With r²SCAN molecular dynamics, we obtain for the recoil ejection of TiF from the surface of initially bare TiN(100), then modified (added F: 2.8 per nm²) (kick along the outward normal to the group TiF as a whole, which has 5 Ti-N bonds to the surface and whose Ti lies 1.82 Å below the highest atom, 0.71 nm² cell at 0 K, one trajectory after a recoil of 8.526 eV) a TiF restoring force (t = 153.4 fs) of 0.35 eV/Å.